Simulation summary

Within DFT-PBEsol, FeLaSi(100) surface (No. 129) (film thickness 4.0 Å) (remark: doubtful) is found to have an average nearest-neighbor distance of 2.349 angstrom, a z<sub>max</sub> − z<sub>min</sub> of the slab's atomic positions of 2.177 angstrom and a shortest interatomic distance d<sub>min</sub> of 2.328 angstrom.